r2SCAN on HSE06 geometries run on tetragonal strontium titanium oxide in I4/mcm, no. 140, Ru substitutional on Ti, charge +2, spin 1, about C1 symmetry, nucleus: Ru with 6 O at 1.86 to 1.97 Å, part of the defect and with the most spin (remark: not checked against measurements; some of the distortion may be the host's own) finished: quadrupole coupling eQVzz/h of ¹⁰¹Ru = -69.9 MHz